Simulation summary

gaseous La(OH)(OEt)2, name: diethoxo(hydroxo)lanthanum by ωB97M-V//ωB97X-D3(BJ) (remark: not checked against measurements) => vertical ionization energy 9.12 eV, adiabatic ionization energy 8.18 eV, vertical electron affinity 0.21 eV, adiabatic electron affinity 0.30 eV, anion vertical detachment energy 0.43 eV